[SevenNet-l3i5 (machine-learned potential)] (1 0 0) orthorhombic FeAlF₅ surface (Immm), 9.0 Å thick film: γ_surf = 0.62 J/m2
[WC] Ca3Au3PSb2 (P-6): electronic DOS in a window of about ±0.4 eV centered on the Fermi energy = 0.121 states/eV per atom
[DFT-r2SCAN] tetragonal Ag₂InSn (P4/mmm), substitutional aluminum impurity at the tin site, x_Al = 25%: electronic DOS in a window of about ±0.4 eV centered on the Fermi energy = 0.325 states/eV per atom
[DFT-PBEsol] NbTi3C4 (Pmmm), Si substituting for C (site 3 of 3), 1 in 16: electronic DOS in a window of about ±0.4 eV centered on the Fermi energy = 0.281 states/eV per atom
[DFT (LDA)] FeAs2 (Pnnm), (100) surface, 7.9 Å film: electron work function = 4.99 eV
[DFT-PBEsol] (1 1 0) tetragonal NiO₂ surface (I4/m), 6.7 Å thick film: electron work function = 7.40 eV
[DFT-PBE] (0 0 1) monoclinic MgTiO₃ surface (C2/m), 5.9 Å thick film: γ_surf = 0.79 J/m2
[DFT-PBEsol] WReMoS₆, nanosheet (remark: doubtful: differences from other cells or methods may come from unequal k-meshes, smearings or other settings): electron work function = 4.11 eV
[DFT-PBEsol] rhombohedral ZrGe₃Si₂N₈ (R3̄m), substitutional selenium impurity at the nitrogen site (next to 1 Si), sublattice concentration 1/16: substitutional energy = 3.65 eV
[MS2] monoclinic Ge₇C (Cm), substitutional aluminum impurity at the germanium site (site 6 of 7), x_Al = 14.3% (remark: doubtful): electronic DOS in a window of about ±0.4 eV centered on the Fermi energy = 0.123 states/eV per atom
[PBE+D3(BJ)] hexagonal Al₂B₂N₂AsP (P6̄m2), substitutional tellurium impurity at the phosphorus site, sublattice concentration 1/4: calculated E_gap (HOMO-LUMO) = 0.000 eV
[DFT-PBE] monoclinic ordered Cd₀.₇₅Hg₀.₂₅Se₀.₇₅S₀.₂₅ (Pm): density ρ = 5.792 g/cm3, mean nearest-neighbor separation = 2.627 Å, unit cell dimension a = 7.088 Å, lattice parameter b = 4.341 Å, lattice constant c = 7.517 Å, conventional unit cell angle β = 90.03 deg
[DFT-PBE] GeTe, substitutional antimony impurity at the germanium site in a sheet, x_Sb = 25% (remark: doubtful): cell spin magnetic moment = 0.279 Bohr magnetons, highest spin moment of any atom = 0.063 Bohr magnetons
[PBE+rVV10L] hcp Ru (P63/mmc), (10-10) surface, 9.3 Å film: electron work function = 4.85 eV [expt.: work function = 4.6 eV (single crystal, (10-10) face, recommended from several methods)]
[DFT-PBEsol] orthorhombic AlP (Cmc2₁): unit cell dimension a = 3.864 Å, lattice parameter b = 6.686 Å, lattice constant c = 6.339 Å, density ρ = 2.351 g/cm3, mean nearest-neighbor separation = 2.366 Å, mean interatomic distance between phosphorus and its 4 nearest neighbouring atoms = 2.369 Å [expt.: AlP (sphalerite, F-43m): density = 2.36 g/cm³ (X-ray density)]
[DFT-PBE] PbGeS₂, nanosheet: EA = 3.08 eV